Calculations on CsRbAgSb in Ama2 (+1.5% biaxial strain in the (001) plane) with LDA yield a computed band gap E_g of 0.95 eV.
Calculations on CdZn₂Se₂S in Cc with GW (G₀W₀@PBEsol) yield a computed band gap E_g of 1.97 eV.